Calculated properties

Pb2HfTiO6 (Pmm2), +2.4% biaxial strain in the (100) plane
functional: DFT-PBE
remark: doubtful
mh* (harmonic average over directions): 0.594 m0